formula  space group  case  functional  remark  result
HfO2(-111) (monoclinic, fluorinated, F coverage 18.3 nm⁻²)  -  Mo atom (bonded to 6 F) of intact adsorbed MoF6, surface coverage 0.76 nm⁻²  r²SCAN ΔSCF on r²SCAN+rVV10 geometries  not checked against measurements; the surface is metastable, as it has a lower form; a bond of the surface opens; less sure for a transition metal in a compound  Mo 3d5/2 initial-state shift vs. Mo bound to 6 F in MoF6(g) 1.12 eV
one S atom on free-standing monolayer h-BN with a four-atom hole (one B and its three neighbours)  -  -  RPBE-D3(0) on r²SCAN+rVV10 geometries  r2SCAN+rVV10 missed the one such barrier measured; bonds of the sheet break open; only between two bound sites, not for getting free; leaving the opening costs more; partly strain, at r2SCAN+rVV10's lattice constant  barrier height for translocation through the sheet starting from where it lands 0.68 eV
Ni2Al3  P-3m1  gallium diffusing by the vacancy mechanism, on the Al sublattice, in a pair with one Al vacancy  optB86b-vdW on r²SCAN geometries  not checked against measurements; an upper bound; activation energies built on it missed their lab check  activation energy for migration within the (001) plane 0.64 eV; upper bound on the barrier to 3D long-range migration, Em 0.98 eV; peak energy of the highest impurity–vacancy exchange step, measured from the most strongly bound impurity–vacancy pair 0.43 eV
amorphous In-Ga-O with In:Ga = 1:5  -  Ga atom (with a share of the trapped electrons; neighbours O at 1.87, 1.91 and 1.91 Å; nearest metal In at 2.63 Å; 4.28 Å from the defect) at interstitial H (charge -1; as a hydroxyl; nearest metals Ga at 2.4 Å, In at 2.6 Å, Ga at 2.6 Å, Ga at 2.9 Å and In at 3.2 Å)  r²SCAN  a learned potential made the glass; metals trap two of the electrons, and in HSE06 such forms are almost never as stable as charge +1; includes a lasting rearrangement of the glass  number of s electrons gained within the atom's sphere on introducing the defect 0.12
amorphous In-Ga-Zn oxide (In:Ga:Zn = 3:2:1)  -  O atom (of a hydroxyl; neighbours In at 2.16 Å (which has 6 O), In at 2.30 Å (5 O), In at 2.37 Å (6 O); H at 0.979 Å; 0.98 Å from the defect) at interstitial H (charge +1; as a hydroxyl; nearest metals In at 2.5 Å, In at 2.5 Å, In at 2.6 Å, In at 3.1 Å and Ga at 3.3 Å)  HSE06 on r²SCAN geometries  such values missed their lab check; a learned potential made the glass  nuclear quadrupole coupling constant C_Q of ¹⁷O -5.05 MHz; EFG asymmetry parameter η 0.27
In-Ga-Zn oxide (amorphous, 10:1:1 metal atomic ratio)  -  O atom (neighbours Ga at 1.81 Å (which has 4 O), Zn at 1.88 Å (4 O), In at 2.15 Å (5 O); 3.6 Å from the defect) at an O vacancy (charge 0; the missing O was bonded to 2 In and 1 Ga; nearest metals In at 1.7 Å, Ga at 1.8 Å, In at 2.6 Å, Zn at 3.7 Å and Ga at 3.8 Å), broadened by 1 eV, energy scale aligned to the experimental peak of ZnO  r²SCAN with a full core hole  not checked against measurements; a learned potential made the glass  cross section at the 1st of 3 maxima in the O K-edge NEXAFS spectrum 1.16 Mb; O K-edge XANES peak height (absolute cross section, 2nd of 3 peaks) 0.73 Mb; maximum cross-section of the 3rd of 3 peaks in the O K-edge absorption spectrum 0.47 Mb
rhodium aluminide  Pm-3m  rhenium diffusing by the vacancy mechanism, on the Rh sublattice, in a pair with one Rh vacancy  optB86b-vdW on r²SCAN geometries  the same calculation in r2SCAN missed its lab check  extrinsic diffusion activation energy (fixed vacancy concentration) 4.36 eV
C54 TiSi2 (113) twin boundary with Mo substituting for Si  -  areal solute density 1.4 atoms/nm², lattice parameters ordered a < b < c  r²SCAN + Landauer transport  this method missed its lab check on pure metals' clean boundaries; may not be converged  segregation-induced change in GB specific resistance 0.080 fΩ m²; area-normalized resistance 1.75 fΩ m²; mean electron reflectivity 51.2 %; Landauer conductance per unit area 0.2930 ×10¹⁵ S/m²
aqueous-phase Si–N bond scission by F⁻/NH4⁺ in the SiN_x model cluster Si(OH)F2-NHSiH3  -  3 more waters included explicitly, 1 mol dm⁻³ etchant with its components already associated, proceeds associatively  PBE0-D3(BJ)/SMD//B3LYP-D4  this method missed its lab check; ωB97M-V's Si-N barriers are far below those from measured etch rates  Δ‡G at 25 °C (greatest increase from the reactants or any preceding local minimum) 39.0 kJ/mol; log10 of the pseudo-first-order Eyring rate constant per bond in s⁻¹ at 25 °C and 1 mol/L preassociated etchant 6.0
CH3OH* dissociation into CH3* and OH* on Ru(0001) with 2.9 preadsorbed CH2CHCH2 per nm²  -  surface cell area 1.02 nm²  r²SCAN+rVV10//rev-vdW-DF2  not checked against measurements  ΔrE for separately adsorbed species -1.21 eV
magnesium oxide  -  titanium atom occupying a magnesium lattice site complexed with the magnesium vacancy (Ti_Mg–V_Mg), charge +2, spin 1, about C2v symmetry, nucleus: O with 5 Mg at 2.13 to 2.24 Å, with the most spin, mean of 2 alike  DD-PBE0 on HSE06 geometries  HSE06, which gave the structure, may spread the hole too far  isotropic ¹⁷O hyperfine constant A_iso -25.8 MHz; anisotropic ¹⁷O hyperfine coupling constant b (A∥ = a + 2b) -61.0 MHz; CQ(¹⁷O) -15.5 MHz; atomic spin population (Voronoi partitioning) 0.832 electrons
surface reaction Al(N(CH3)3)_ads → Al_ads + N(CH3)3_ads on Al/Ru-terminated RuAl(110)  -  -  rev-vdW-DF2  -  Al-N bond length in the transition state (breaking bond) 3.87 Å; TS imaginary mode frequency with a frozen slab (absolute value) 63 cm^-1; net charge on the adsorbate at the saddle point (Bader partitioning) 0.91 e; ΔZPE‡ (forward) -0.09 eV